Simulation summary

At the rev-vdW-DF2//r²SCAN+rVV10 level, dichlorobis(cyclopentadienyl)hafnium adsorbed on Cu native-oxide surrogate, Cu2O(100) with 5.6 bridging OH per square nanometer (slab cell with a surface area of 1.43 nm²) (remark: not checked against measurements) shows an energy change on adsorption of the intact molecule (negative if bound) of -0.94 eV.
At the B3LYP-D4/C-PCM level, the second transition state in the aqueous cleavage of the Si-H bond of Si(OH)2F-H by HF (3 further explicit waters, etchant at 1 mol/L, associative path; at this point: Si-H breaks and H transfer) shows a length of the Si–H bond to the leaving group of 1.719 Å and an imaginary frequency (absolute value) of 639 cm⁻¹.
According to r²SCAN with spin–orbit coupling, OsGe2 (No. 12) (r2SCAN-optimized geometry with lattice parameters b < c < a) (remark: its Fermi surface is small, so slight doping could change this greatly; it has a gap, or nearly one, in some functional, so may be no metal) has a constant-mean-free-path ρλ (harmonic mean over the three principal axes) of 256 ×10⁻¹⁶ Ω m².
At the ωB97M-V//ωB97X-D3(BJ) level, the gas-phase dissociation CoCl2(NH3)⁻ (in loosely held pieces) → CoCl2⁻ + NH3 (remark: not checked against measurements) shows a fragmentation energy at 0 K of 0.21 eV.
According to HSE, substitutional carbon on the arsenic site in As2Se3 (No. 12) (4i Wyckoff site, 3 Se neighbours, mean distance 2.47 Å, chemical potentials set to the elemental phases) (remark: not checked against measurements) has a formation energy (E_F = E_g/2) of 3.03 eV, a ground-state defect charge for E_F − E_V = E_g/2 of 1 e, an energy of formation for net charge +1 with the electron chemical potential at the VBM of 2.52 eV and an energy of formation for net charge -1 with the electron chemical potential at the VBM of 3.90 eV.
According to r²SCAN-D4/SMD//B3LYP-D4, the aqueous cleavage of the Ge-Ge bond of GeH2(GeH3)-GeH3 (a cluster model of germanium) by water (helped by F⁻) (3 extra explicit H2O, [etchant] = 1 M, direct route, no adduct) (remark: this method missed its lab check; the change with temperature is unreliable; ωB97M-V's barriers for Ge and SiGe are far above those from measured etch rates) has a log10 k (Eyring, per bond, k in s⁻¹, 80 °C, 1 M etchant) of -10.2.
At the r²SCAN level, an In atom (bonded to 6 O; 2.48 Å from the defect) at interstitial H (charge +1; as a hydroxyl; nearest metals Zn at 2.2 Å, Zn at 2.4 Å, In at 2.5 Å, Ga at 2.7 Å and Ga at 2.8 Å) in a-InGaZnO4 (remark: not checked against measurements; a learned potential made the glass; without the cell's charged background, about 0.2 eV higher per unit of positive charge; with the core hole its sign may differ) shows an In 1s binding energy shift without final-state effects, relative to the In average in the defect-free film of -0.24 eV and an initial-state chemical shift of the In 1s XPS binding energy from the same atom's defect-free value of -0.27 eV.
At the HISS level, an As vacancy close to the interface between Al2O3 and the cation-terminated (001) surface of In0.5Ga0.5As (1.9 Å into the In0.5Ga0.5As from interface 2, the lower cation-terminated (001) face of In0.5Ga0.5As against Al2O3, at a site bonded to 2 Ga + 2 In, Fermi level at the VBM of In0.5Ga0.5As, against grey As) (remark: one site in one model; the defect moves or rebonds away from this site; includes a wider rearrangement of the stack; not checked against measurements) shows a ΔH_f (q = -3) of 6.61 eV.
According to HSE06-D3(BJ)//r²SCAN+rVV10, the etch step (*Si)3SiF + H(g) → (*Si)2SiHF + *Si• (H• breaking the Si-Si back bond) on Si(111) with one F on each top Si atom (A = 1.15 nm² per surface cell) (remark: not checked against measurements) has an energy of adsorption before the reaction step (negative if bound) of -0.01 eV.
According to RPBE ΔSCF on r²SCAN+rVV10 geometries, a Si atom (in C3H9Si; bonded to 3 C, and to 2 Cu of the surface) of the adsorbed product of the step SiMe3(NMe2) → SiMe3* + NMe2* on bare Cu(111) (coverage 1.14 per nm²) (remark: its lab check passed, but had no case like this; the product may have lower forms) has an E_B(Si 2p3/2) (E_F = 0, calibrated to one experimental line) of 99.59 eV.
At the r²SCAN on r²SCAN+rVV10 geometries level, a Hf atom (bonded to 4 Br, and to 2 N of the surface) of intact adsorbed HfBr4 on NH2/NH-terminated a-Si3N4 (4.3 NH2 nm⁻², 4.3 NH nm⁻²) (adsorbed at a surface density of 0.86 × 10¹⁴ per cm²) (remark: one small patch, and a learned potential made the glass; the surface is metastable, as it has a lower form; at best metastable, as a reacted form is lower) shows a ground-state partial charge on Hf from Bader analysis of 2.31 e.
At the transition-state theory on r²SCAN on r²SCAN+rVV10 geometries level, one Kr atom in amorphous HfO2 (remark: not checked against measurements; a learned potential made the glass; uncertain by an order of magnitude or more; a real film may be far more permeable; in some cells the gas only turns or shifts at the saddle, or the barrier is only a lower bound for its path, or a lower path may be missing, or one of the path's saddles is unconfirmed, so the barrier may be too low) shows a log10 of the permeability coefficient in mol/(m·s·Pa) at infinite dilution and 25 °C, median over 5 simulation cells of -130.7, a log10 of the permeability coefficient in mol/(m·s·Pa) at infinite dilution and 200 °C, median over 5 simulation cells of -87.7 and a log10 of the permeability coefficient in mol/(m·s·Pa) at infinite dilution and 400 °C, median over 5 simulation cells of -65.9.
At the ωB97M-V//ωB97X-D3(BJ) level, gaseous PtCl2 (name: platinum dichloride) (remark: the singlet is spin-contaminated, so the true gap is probably about twice this) shows a singlet energy relative to the triplet (without ZPE) of 0.28 eV.
According to PBEsol on r²SCAN geometries, the coherent twin boundary with (111) as the twin plane in AlSb (No. 216) (rotational twin, n-type, carrier concentration 2×10^20 cm^-3) (remark: not checked against measurements) has a fault energy per unit area of 9.0 mJ/m².
According to RPBE//rev-vdW-DF2, the tungsten (110) surface with adsorbed HCOO (lateral cell area: 1.14 nm²) (remark: a forced packing, past saturation) has an integral formation energy per adsorbate at 9.7 nm⁻² coverage, vs. H2O(g), CH4(g) and H2(g) of 1.71 eV, an integral formation energy per adsorbate at 10.5 nm⁻² coverage, vs. H2O(g), CH4(g) and H2(g) of 2.01 eV and an integral formation energy per adsorbate at 11.4 nm⁻² coverage, vs. H2O(g), CH4(g) and H2(g) of 2.40 eV.
According to r²SCAN, wurtzite ZnO with Mg on 50% of the cation sites ((0001) film at -2% biaxial strain, one quasi-random Zn24Mg24O48 cell) (remark: not checked against measurements) has a thickness-mode electromechanical coupling coefficient kt² of 8.3 %.
At the scalar-relativistic Hartree-Fock level, an isolated pair of neutral As and Os atoms (lowest electronic state found, head-on collision, by centre-of-mass energy) (remark: not checked against measurements) shows a minimum approach distance at an energy of 1000 eV of 0.674 Å and a minimum approach distance at an energy of 3000 eV of 0.4988 Å.
At the r²SCAN+rVV10//rev-vdW-DF2 level, cyclo[C(C(CH2)2)CH(O)CHC(CH2)CHCH] adsorbed on Ru(0001) (remark: the same calculation in rev-vdW-DF2 missed its lab check) shows an energy of formation from CH4(g), H2O(g) and H2(g) of 7.98 eV.
According to a mean-field microkinetic model on r²SCAN+rVV10//rev-vdW-DF2 (worse than guessing on published processes), thermal atomic layer deposition of RuAl from RuF5, followed by Al(CH3)3 and then H2, on the Al-terminated RuAl(100) surface (doses: 10 Pa for 2 s then 100 Pa for 10 s then 100 Pa for 10 s, with 5 s purges) (remark: this model missed its lab check; saturation is unsure, as dense layers rebuild the surface; no growth of RuAl, with solid AlF3 favoured; that may be false, as this functional puts deposition too far uphill) has a net areal density of Al atoms added per cycle at 100 °C of 0.00 atoms/nm² and a net areal density of Ru atoms added per cycle at 100 °C of 0.00 atoms/nm².
According to r²SCAN ΔSCF, the O atom (of those within 4 Å) whose 1s level changes most at interstitial H (charge -1) in amorphous In-Ga-O with In:Ga = 1:5 (remark: not checked against measurements; a learned potential made the glass; some sites include a lasting rearrangement of the glass; most sites probably have a lower form) has an O 1s binding energy shift scatter (1σ, 8 sites) of 0.38 eV.
According to PBE0-D3(BJ)/SMD//B3LYP-D4, the aqueous etching reaction in which HF acts with ethanoic acid to split the Si–N bond of Si(NHSiH3)2F-NHSiH3 (a model cluster for Si3N4) (explicit solvation by 3 extra waters, 1 molar etchant in preassociated form, associative channel) (remark: this method missed its lab check; in ωB97M-V/SMD it lies below a neighboring minimum, so is no barrier from that side) has a Gibbs free energy of the second transition state (H transfer) relative to the separated reactants at 25 °C of 20.5 kJ/mol.
At the detailed balance with unit sticking on rev-vdW-DF2 level, CH2CO on Mo(321) (remark: this method missed its lab check on binding energies) shows a log10 of the desorption rate constant in s⁻¹ at 200 °C of -13.7, a log10 of the desorption rate constant in s⁻¹ at 300 °C of -8.2 and a log10 of the desorption rate constant in s⁻¹ at 400 °C of -4.3.
According to HSE06 on r²SCAN geometries, a Zn atom (bonded to 3 O; 3.29 Å from the defect) at an O vacancy holding two H (charge +2; as one H on metal and a hydroxyl; the missing O was bonded to 2 In and 2 Zn; nearest metals Zn at 2.0 Å, In at 2.1 Å, In at 2.6 Å, Zn at 3.0 Å and Zn at 3.0 Å) in amorphous In-Zn-O with In:Zn = 1:2 (remark: such values missed their lab check; a learned potential made the glass) has a QCC C_Q for Zn-67 of 53.7 MHz.
According to ωB97X-D3(BJ), gaseous GeMeCl2 (name: dichloro(methyl)germanium) has a net Hirshfeld charge on the Ge atom of 0.35 e, a Hirshfeld fragment charge of the CH3 ligand of -0.02 e, a partial charge per Cl atom (Hirshfeld) of -0.17 e, an unpaired spin population on germanium from Hirshfeld analysis of 0.64, a Hirshfeld spin population on CH₃ of 0.15 and a Hirshfeld spin on each Cl of 0.11.
According to PBE0-D3(BJ), the gas-phase reaction Zr(MeCp)(NEt2)3 → Zr(MeCp)(NEt2)2 + NEt2 has a Zr-N bond length to the leaving ligand in the reactant of 2.079 Å, a Σ(Wiberg-Mayer bond orders) to the leaving ligand of 0.89, a relaxed force constant (1/compliance constant) of the scissile bond of 251 N/m, a QTAIM charge of the leaving ligand in the reactant of -0.61 e and a non-ZPE-corrected dissociation energy to fragments in their unrelaxed geometries of 384 kJ/mol.
According to scalar-relativistic PBE0, an isolated pair of neutral Li and Br atoms (lowest electronic state found, classical scattering by the repulsive part of the potential, by centre-of-mass energy) (remark: not checked against measurements) has a σ_m at 100 eV of 1.88 Å², a σ_m at 300 eV of 0.939 Å², a σ_m at 1000 eV of 0.376 Å² and a σ_m at 3000 eV of 0.138 Å².
At the transition-state theory on ωB97M-V//r²SCAN+rVV10 with a CCSD(T) cluster correction level, the reaction O-H* + SiMe3(NMe2) → O-SiMe2(NMe2)* + CH4 (first ligand exchange) on hydroxylated (101) surface of α-cristobalite SiO2, 4.9 OH nm⁻², all single silanols (lateral cell area of 1.63 nm²) (remark: r2SCAN+rVV10 missed its lab check on barriers; a higher saddle may lie on the way) shows a log k (base 10, s⁻¹) referenced to the adsorbed state, T = 100 °C of -16.8, a log k (base 10, s⁻¹) referenced to the adsorbed state, T = 200 °C of -10.6, a log k (base 10, s⁻¹) referenced to the adsorbed state, T = 300 °C of -6.6 and a log k (base 10, s⁻¹) referenced to the adsorbed state, T = 400 °C of -3.8.
At the a collision-limit estimate on PBE0-D3(BJ) level, the gas-phase reaction AlCl2(iPr-amd) → AlCl2 + iPr-amd (iPr-amd: N,N'-diisopropylacetamidinato) (remark: not checked against measurements) shows a log10(k∞,max/s⁻¹) at 200 °C of -36.1, a log10(k∞,max/s⁻¹) at 300 °C of -26.2 and a log10(k∞,max/s⁻¹) at 400 °C of -19.2.
According to transition-state theory on HSE06-D3(BJ)//r²SCAN+rVV10, the reaction SiCl4(g) → SiCl3* + Cl* (dissociative adsorption; SiCl3 goes to the C atom and Cl to the Si atom) at an atom of a step's edge and the lower terrace's nearest (bare Si and bare C) on otherwise H-covered 4H-SiC(000-1) with bilayer steps (2.62 nm² cell) (remark: r2SCAN+rVV10 missed its lab check on barriers) has a log10(rate/s⁻¹) per free site from the gas at 1 Torr, 1100 °C of 1.9, a log10(rate/s⁻¹) per free site from the gas at 1 Torr, 1350 °C of 1.8, a log10(rate/s⁻¹) per free site from the gas at 1 Torr, 1600 °C of 1.8, a log k (base 10, s⁻¹) referenced to the adsorbed state, T = 1100 °C of 10.1, a log k (base 10, s⁻¹) referenced to the adsorbed state, T = 1350 °C of 10.3 and a log k (base 10, s⁻¹) referenced to the adsorbed state, T = 1600 °C of 10.4.
According to PBEsol on rescaled r²SCAN geometries, a freestanding [111]-oriented nanowire, 1.06 nm in diameter, of Rh (No. 225) (42 atoms per unit cell) (remark: not checked against measurements) has an E − E_bulk per atom at 0 K of 0.973 eV atom⁻¹ and an energy relative to bulk, normalised to the nominal surface area (T = 0 K) of 3.03 J m-2.
According to scalar-relativistic r²SCAN, an isolated neutral He–Ru atom pair (lowest-lying state found, classical elastic scattering, repulsive part of the interaction, vs. relative kinetic energy) (remark: not checked against measurements) has a σ_m at 100 eV of 1.53 Å², a σ_m at 300 eV of 0.795 Å², a σ_m at 1000 eV of 0.331 Å² and a σ_m at 3000 eV of 0.117 Å².
At the r²SCAN level, F on O's site next to Li on Zn's site in wurtzite ZnO (P63mc) (charge 0, atom: O with 1 Li at 1.93 Å and 3 Zn at 1.93 to 1.94 Å, 1.9 Å from the defect) shows a ground-state q_Bader(O) of -1.30 e and a Δq_Bader(O) relative to the pristine bulk of -0.03 e.